r²SCAN+SOC predicts that Sc replacing Y in hexagonal Mg3Y3CuZnAl (space group #174) (site fraction 1/9) has a density of electronic states g(E) within roughly 0.4 eV on either side of the Fermi level of 0.679 states/eV per atom.